Computed values

Task: estimate the r²SCAN with HSE06 band edges result for V on Sb's site in SbO2F (Cc) (in equilibrium with the phases into which the crystal would decompose).
Answer: formation energy for E_F in the middle of the band gap 0.25 eV

Q: What does r²SCAN+rVV10 with HSE06 band edges give for Nb on V's site in V2O5 (C2/m) (in equilibrium with the phases into which the crystal would decompose)?
A: The formation energy for E_F in the middle of the band gap is 0.72 eV.

Q: What does r²SCAN with HSE06 band edges give for calcium incorporated on the yttrium sublattice (CaY) in rhombohedral yttrium cyanamide (Y2(CN2)3) (#167) (in equilibrium with the phases into which the crystal would decompose) (remark: further charges may be stable)?
A: The formation energy for E_F in the middle of the band gap is 1.01 eV.

Task: estimate the r²SCAN with HSE06 band edges result for N on O's site in MgHf2O5 (Cmcm) (site 8f at 0 0.31 0.07, in the growth that favours it most).
Answer: formation energy for E_F in the middle of the band gap 1.31 eV